Q: What does HSE06@PBE give for a sheet of In2TeSe (R3m) (3 layers) (remark: doubtful)?
A: The E$_{vac}$ − E$_{VBM}$ is 5.16 eV.

Q: What does DFT (LDA) give for an In$_{2}$AlAs$_{3}$(100) slab (#119) (t$_{film}$ = 10.5 Å)?
A: The E$_{vac}$ − E$_{VBM}$ is 5.14 eV.

Q: What does DFT-r2SCAN give for a 2D sheet of InGaSe$_{2}$ (#160) (2L) (remark: doubtful)?
A: The E$_{vac}$ − E$_{VBM}$ is 6.06 eV.

Task: estimate the DFT-PBE result for an In$_{2}$AlPAs$_{2}$(010) slab (#8) (t$_{film}$ = 8.4 Å).
Answer: E$_{vac}$ − E$_{VBM}$ 5.20 eV

Task: estimate the DFT-PBEsol result for a ferroelectric orthorhombic HfO$_{2}$(100) slab (t$_{film}$ = 5.2 Å) (remark: doubtful: a label or description may not fit the structure that was computed).
Answer: E$_{vac}$ − E$_{VBM}$ 7.44 eV

Q: What does LAK give for a NaLaO$_{2}$(110) slab (#141) (t$_{film}$ = 10.2 Å)?
A: The E$_{vac}$ − E$_{VBM}$ is 3.75 eV.

Q: What does HSE06@PBE give for a KAuS(100) slab (#63) (t$_{film}$ = 6.3 Å)?
A: The E$_{vac}$ − E$_{VBM}$ is 5.26 eV.

Task: estimate the PBE+D3(BJ) result for a 2D sheet of Bi$_{2}$InSbS$_{6}$ (#8) (1-layer) (remark: doubtful).
Answer: E$_{vac}$ − E$_{VBM}$ 6.38 eV